First-principles data

crystal, symmetry, theory, remark, energy of mixing from TiAuIn2 and TiAuGa2 in the P4/mmm structure [meV/atom]
Ti₂Au₂In₃Ga, "Fmmm, #69", DFT-LDA, doubtful: it includes the strain energy of another functional's geometry, 24.05